Simulation summary

When Pnnm In4Se3(010) on I4/mcm CsN3(110) is calculated with r²SCAN+rVV10, the work of separation is 0.09 J/m², the shortest interatomic distance across the interface is 3.66 Å and the interface dipole Δ is 0.62 eV.
When the Sr (111)/NiGe (011) interface is calculated with r²SCAN+rVV10 (remark: this method failed its lab check), the work of separation is 2.14 J/m², the metal–substrate work of adhesion W_a (not exceeding 2σ_metal) is 0.86 J/m² and the angle of contact is 0 deg.
We ran r²SCAN+rVV10 on the MoO₂ (001) [P4₂/mnm]/PbSe (100) [Fm3̄m] interface (remark: this method failed a lab check: work of separation) and found that its work of separation is 0.70 J/m².
We ran r²SCAN+rVV10 on Fm-3m CsH(110) on Pca21 Bi2MoO6(100) and found that its work of separation is 0.81 J/m², its shortest interatomic distance across the interface is 1.82 Å and its interface dipole Δ is -1.33 eV.
We ran r²SCAN+rVV10 on Sb(0001) on CaMoO4(001) (scheelite structure) (remark: this method failed a lab check: a work of adhesion's change between two substrates) and found that its work of separation is 0.30 J/m² and its metal–substrate work of adhesion W_a (not exceeding 2σ_metal) is 0.30 J/m².
We ran r²SCAN+rVV10 on the ZrSi₂ (001) [Cmcm]/TiO₂ (112) [I4₁/amd] interface (remark: this method failed a lab check: work of separation) and found that its work of separation is 1.17 J/m².
We ran r²SCAN+rVV10 on the NiSi₂ (111) [Fm3̄m]/Sb₂Te (0001) [P3̄m1] interface and found that its work of separation is 0.67 J/m², its shortest interatomic distance across the interface is 2.67 Å and its work function difference (NiSi₂ minus Sb₂Te) is 0.32 eV.
We ran r²SCAN+rVV10 on the Cr₂AlC (0001) [P6₃/mmc]/As₂Te₃ (001) [C2/m] interface (remark: this method failed a lab check: work of separation) and found that its work of separation is 3.07 J/m².
We ran r²SCAN+rVV10 on the Ni₂In₃ (101̄0) [P3̄m1]/NbSe₂ (0001) [P6₃/mmc] interface and found that its work of separation is 1.17 J/m², its shortest interatomic distance across the interface is 2.36 Å and its work function difference (Ni₂In₃ minus NbSe₂) is -1.48 eV.
When Ibam SiS2(100) on F-43m CdTe(111)B is calculated with r²SCAN+rVV10, the work of separation is 0.18 J/m², the shortest interatomic distance across the interface is 2.76 Å and the interface dipole Δ is -0.76 eV.
When the As₂Se₃ (010) [P2₁/c]/ZnSnSb₂ (110) [I4̄2d] interface is calculated with r²SCAN+rVV10, the work of separation is 0.41 J/m², the shortest interatomic distance across the interface is 2.62 Å and the interface dipole Δ is 0.21 eV.
When the Ti (0001)/OsO₂ (101) interface is calculated with r²SCAN+rVV10 (remark: this method failed its lab check), the work of separation is 6.12 J/m², the metal–substrate work of adhesion W_a (not exceeding 2σ_metal) is 4.81 J/m² and the angle of contact is 0 deg.
We ran r²SCAN+rVV10 on the Al (111)/Ta-terminated tungsten carbide-structured TaN (0001) interface (remark: this method failed its lab check) and found that its work of separation is 4.40 J/m², its metal–substrate work of adhesion W_a (not exceeding 2σ_metal) is 2.06 J/m² and its angle of contact is 0 deg.
We ran r²SCAN+rVV10 on the Sc₅Ge₃ (0001) [P6₃/mcm]/AlN (101̄0) [P6₃mc] interface (remark: this method failed a lab check: work of separation) and found that its work of separation is 2.23 J/m².
When the NdAlO₃ (0001) [R3̄c]/MgF₂ (101) [P4₂/mnm] interface is calculated with r²SCAN+rVV10, the work of separation is 1.49 J/m², the shortest interatomic distance across the interface is 1.89 Å and the interface dipole Δ is -0.32 eV.
When the LaMg₃ (111) [Fm3̄m]/CaSnF₆ (011̄2) [R3̄] interface is calculated with r²SCAN+rVV10 (remark: this method failed a lab check: work of separation), the work of separation is 4.48 J/m².